Computed values

trigonal TiGeMoO$_6$ in P-31c, calculated at 600 K by r²SCAN+U => phonon frequency below which 50% of the heat is carried 90 cm^-1, phonon frequency below which 90% of the heat is carried 251 cm^-1
rhombohedral Cu$_3$VTeS$_3$ in R3m, calculated at 600 K by DFT (r2SCAN) => phonon frequency below which 50% of the heat is carried 42 cm^-1, phonon frequency below which 90% of the heat is carried 66 cm^-1
orthorhombic ZnSeO$_3$ (zinc selenite) in Pnma, calculated at 300 K by DFT (r2SCAN) => phonon frequency below which 50% of the heat is carried 66 cm^-1, phonon frequency below which 90% of the heat is carried 307 cm^-1
CsPr2Ag3Te5 in Cmcm, at 300 K by r²SCAN+rVV10 => phonon frequency below which 50% of the heat is carried 22 cm^-1, phonon frequency below which 90% of the heat is carried 56 cm^-1
monoclinic gold fluoride Au$_3$F$_8$ in P2$_1$/c, calculated at 300 K by r²SCAN+rVV10 => phonon frequency below which 50% of the heat is carried 31 cm^-1, phonon frequency below which 90% of the heat is carried 88 cm^-1
3R-LaCuO$_2$, calculated at 300 K by DFT (r2SCAN) => phonon frequency below which 50% of the heat is carried 37 cm^-1, phonon frequency below which 90% of the heat is carried 95 cm^-1
monoclinic Ni$_4$Ge$_3$Si in P2$_1$/m, calculated at 300 K by DFT (r2SCAN) => phonon frequency below which 50% of the heat is carried 69 cm^-1, phonon frequency below which 90% of the heat is carried 145 cm^-1
hexagonal W-Ru compound WRu$_3$ in P-6m2, calculated at 600 K by DFT (r2SCAN) => phonon frequency below which 50% of the heat is carried 125 cm^-1, phonon frequency below which 90% of the heat is carried 184 cm^-1
cubic Ti-Ru-Rh-Al compound TiRuRhAl in F-43m, calculated at 300 K by DFT (r2SCAN) => phonon frequency below which 50% of the heat is carried 126 cm^-1, phonon frequency below which 90% of the heat is carried 224 cm^-1
orthorhombic barium calcium gallium oxide BaCaGa$_4$O$_8$ in Imm2, calculated at 600 K by DFT (r2SCAN) => phonon frequency below which 50% of the heat is carried 49 cm^-1, phonon frequency below which 90% of the heat is carried 244 cm^-1
tetragonal molybdenum germanide Mo$_5$Ge$_3$ in I4/mcm, calculated at 300 K by DFT (r2SCAN) => phonon frequency below which 50% of the heat is carried 82 cm^-1, phonon frequency below which 90% of the heat is carried 191 cm^-1
SrDy2O4 in Pnma, at 600 K by DFT (r2SCAN) => phonon frequency below which 50% of the heat is carried 59 cm^-1, phonon frequency below which 90% of the heat is carried 150 cm^-1
orthorhombic ruthenium silicide Ru$_4$Si$_3$ in Pnma, calculated at 300 K by DFT (r2SCAN) => phonon frequency below which 50% of the heat is carried 73 cm^-1, phonon frequency below which 90% of the heat is carried 182 cm^-1
Ti2Pt2InBi in I-42d, at 600 K by DFT (r2SCAN) => phonon frequency below which 50% of the heat is carried 38 cm^-1, phonon frequency below which 90% of the heat is carried 90 cm^-1
tetragonal SnGeSi$_2$ in I-42d, calculated at 300 K by DFT (r2SCAN) => phonon frequency below which 50% of the heat is carried 55 cm^-1, phonon frequency below which 90% of the heat is carried 111 cm^-1
triclinic vanadium sulfide V$_9$S$_8$ in P1, calculated at 600 K by DFT (r2SCAN) => phonon frequency below which 50% of the heat is carried 63 cm^-1, phonon frequency below which 90% of the heat is carried 124 cm^-1